At the the study of adsorption in HSE06+D4 (starting from r2SCAN's structures) level, a (11-20)-oriented surface of Sr$_{6}$YCr(BO$_{3}$)$_{6}$ [R-3] shows an OH adsorption energy (HSE06+D4) of 0.77 eV. At the DFT (r2SCAN) level, Ca$_{2}$InPN$_{4}$ [I-4] shows a shear modulus μ of 33 GPa and a modulus of elasticity in tension of 89 GPa.